Simulation summary

α-cristobalite SiO2(101) with 4.9 single silanols per nm², gain peak (mostly the O-H stretch of weakly hydrogen-bonded OH bonded to Si; the lower in wavenumber of 2 such) in the infrared difference spectrum (after less before, reacting groups only, field normal to the surface, 20 cm-1 line width) of the step Mg-O-H* + HfCl4 → Mg-O-HfCl3* + HCl (earlier: MgCp2 binds at O-H and loses Cp as CpH, then H2O replaces the grafted group's Cp with OH, releasing CpH), 1.6 nm² cell by r2SCAN+rVV10 (remark: not checked against measurements; other bonds also changed, which the equation doesn't show; the product may have lower forms) => infrared intensity gained (per cell, as that of one line of the same height) 190 km/mol
AlN(10-10) slab with a single H adsorbed on every top-layer N and a single NH2 on every top-layer Al, gain peak (mostly the symmetric N-H stretch of hydrogen-bonded NH2 bonded to Al) in the infrared difference spectrum (after less before, reacting groups only, field normal to the surface, 20 cm-1 line width) of the step N-H* + N-Hf(NH2)3* → (N)2Hf(NH2)2* + NH3 (earlier: HfCl4 binds at N-H and loses Cl as HCl, then NH3 replaces the grafted group's Cl with NH2, releasing HCl (three times)), cell covering 0.9 square nanometres by r2SCAN+rVV10 (remark: not checked against measurements; the product may have lower forms) => infrared intensity gained (per cell, as that of one line of the same height) 14 km/mol
hydroxylated (0001) surface of α-Al2O3 at a bridging OH coverage of 15.3 nm⁻², gain peak (mostly the O-H stretch of hydrogen-bonded OH bonded to two Al; the higher in wavenumber of 2 such) in the infrared difference spectrum (after less before, reacting groups only, field normal to the surface, 20 cm-1 line width) of the step O-H* + Si(nPr)Cl3 → O-Si(nPr)Cl2* + HCl, cell covering 1.4 square nanometres by r2SCAN+rVV10 (remark: not checked against measurements; the product may have lower forms) => infrared intensity gained (per cell, as that of one line of the same height) 120 km/mol